Calculated properties

We ran the study of adsorption in BEEF-vdW (on RPBE's structures) on the (111) surface of LiRhGa2 (space group Fm-3m) (slab: large) and found that its BEEF-vdW ensemble uncertainty in the C adsorption energy is 0.27 eV, its BEEF-vdW ensemble standard deviation of the CH$_3$ adsorption energy is 0.11 eV and its BEEF-vdW ensemble uncertainty in the adsorption energy difference between C and CH$_3$ is 0.27 eV.